SrAlSb (space group Pnma) by r2SCAN+rVV10 → bulk modulus 42 GPa
monoclinic Mn₂Pd₃Cu₂ (space group C2/m, no. 12) by r²SCAN → bulk modulus 149 GPa
orthorhombic ScAsSe (space group Pnma, no. 62) by r²SCAN → bulk modulus 84 GPa
hexagonal Zr₅TiIn₃ (space group P6₃/mcm, no. 193) by r²SCAN → bulk modulus 103 GPa
double perovskite Ca₂MgIrO₆ by r²SCAN → bulk modulus 148 GPa
tetragonal La₂Cu₂Ag (space group P4/mbm, no. 127) by r²SCAN → bulk modulus 60 GPa
Dy2Au2In (space group P4/mbm) by r²SCAN → bulk modulus 92 GPa
HfZrAl6 (space group I4mm) by r²SCAN → bulk modulus 112 GPa
hexagonal CsLuS₂ (space group P6₃/mmc, no. 194) by r2SCAN+rVV10 → bulk modulus 50 GPa
La5Sb2AsN (space group P4/mmm) by r2SCAN+rVV10 → bulk modulus 69 GPa
NZP-type CdZr₄(PO₄)₆ by r²SCAN → bulk modulus 108 GPa
Co6AlGe (space group P4/mmm) by r²SCAN → bulk modulus 161 GPa
cubic Y₆MnS₈ (space group Fm3̄m, no. 225) by r²SCAN → bulk modulus 87 GPa
tetragonal La₂GeMoO₈ (space group I4̄, no. 82) by r²SCAN → bulk modulus 132 GPa
trigonal Y₂MgZn₃ (space group P3̄m1, no. 164) by r²SCAN → bulk modulus 64 GPa
orthorhombic NaInBr₄ (space group P2₁2₁2₁, no. 19) by r2SCAN+rVV10 → bulk modulus 14 GPa
cubic TiCuAuZn (space group F4̄3m, no. 216) by r²SCAN → bulk modulus 150 GPa
orthorhombic Ho₂Ni₃B₆ (space group Cmmm, no. 65) by r²SCAN → bulk modulus 201 GPa
orthorhombic ScTi₄N₅ (space group Immm, no. 71) by r²SCAN → bulk modulus 277 GPa
weberite-type La₃TaO₇ (space group Cmcm, no. 63) by r²SCAN → bulk modulus 130 GPa
tetragonal EuCrO₄ (space group I4₁/amd, no. 141) by r²SCAN → bulk modulus 91 GPa
Sc4ZrCu (space group P4/mmm) by r²SCAN → bulk modulus 67 GPa
tetragonal Pt₅CuSi (space group P4/mmm, no. 123) by r²SCAN → bulk modulus 231 GPa
β-Ca(BH₄)₂ (space group P4₂/m, no. 84) by r²SCAN → bulk modulus 20 GPa
hexagonal Ho₃CuGeS₇ (space group P6₃, no. 173) by r²SCAN → bulk modulus 68 GPa
monoclinic Ca₃Au₂Ge₄ (space group C2/m, no. 12) by r²SCAN → bulk modulus 62 GPa
TaPdPt4 (space group C2/m) by r²SCAN → bulk modulus 259 GPa
tetragonal La₂SF₄ (space group P4₂/mnm, no. 136) by r²SCAN → bulk modulus 101 GPa
cubic Cs₂PbCl₆ (space group Fm3̄m, no. 225) by r2SCAN+rVV10 → bulk modulus 16 GPa
CdZnO2 (space group Pna21) by r²SCAN → bulk modulus 127 GPa
orthorhombic CaCu₂Ga₅ (space group Immm, no. 71) by r²SCAN → bulk modulus 78 GPa
hexagonal CaYPd₄Ga₂ (space group P6̄m2, no. 187) by r²SCAN → bulk modulus 87 GPa